First-principles data

Task: estimate the PBEsol on r2SCAN geometries result for one impact of a neutral 50 eV Ar atom on Si(100)-(2×1), with one F on each dimer atom (incident at 75° from the normal, on a line that passes 0.63 Å from F 1.5 Å above the top and 1.83 Å from F 1.5 Å above the top, slab at 0 K, at the moment of the greatest force on the projectile) (remark: not checked against measurements; one trajectory, not a mean).
Answer: potential energy (relative to the slab at rest and the projectile far away) 12.91 eV

Q: What does r2SCAN ΔSCF on r2SCAN+rVV10 geometries give for a Si atom (in C4H12N2Si; bonded to 2 N, and to 2 O of the surface) of reacted SiH(NMe2)3 (split into C4H12N2Si (on Ga and O), H (on Ga) and C2H6N (on Ga)) on bare (010) β-Ga$_2$O$_3$ (at a coverage of 0.73/nm²) (remark: its lab check passed, but had no case like this; the surface is metastable, as it has a lower form; other products may be lower)?
A: The core-level Si 2p3/2 binding energy (from the vacuum level of the adsorbate-free surface, calibrated to one measured line) is 108.10 eV.

Q: What does r2SCAN with half a core hole give for an O atom (neighbours Ga at 1.81 Å (which has 4 O), Ga at 1.88 Å (5 O), In at 2.10 Å (6 O); 3.44 Å from the defect) at an O vacancy (charge 0; the missing O was bonded to 3 In and 1 Ga; nearest metals In at 1.9 Å, In at 2.1 Å, In at 2.4 Å, Ga at 2.4 Å and Ga at 3.7 Å) in amorphous mixed oxide of indium, gallium and zinc in the atomic proportions 3:2:1 (convolved with a 1 eV broadening function, energies calibrated on the observed peak of ZnO) (remark: such values missed their lab check; a learned potential made the glass; it may ionize in a larger cell)?
A: The onset of the O K-edge absorption (where the cross-section reaches 0.25 Mb) is 532.33 eV, the centroid of the O K-edge absorption (over 528 to 548 eV) is 539.56 eV, the peak energy of the O K-edge absorption (1st of 4 peaks) is 534.0 eV, the peak energy of the O K-edge absorption (2nd of 4 peaks) is 537.3 eV, the peak energy of the O K-edge absorption (3rd of 4 peaks) is 541.0 eV and the peak energy of the O K-edge absorption (4th of 4 peaks) is 545.9 eV.

Q: What does r2SCAN+rVV10//rev-vdW-DF2 give for the elementary step CH$_3$OH(ad) → CH$_3$O(ad) + H(ad) on acac-modified Ir(111) (ligand density 3.1 nm⁻²) (1.61 nm² cell, acac: acetylacetonate) (remark: the same calculation in rev-vdW-DF2 missed its lab check on clean surfaces' barriers; the layer has a lower arrangement that the search missed; the layer rearranges into a higher form than its reference, and a lower one may exist; the search may have missed a lower arrangement of the layer)?
A: The activation barrier from the adsorbed reactant is 0.84 eV and the energy of the transition state relative to the gas-phase reactant is 0.32 eV.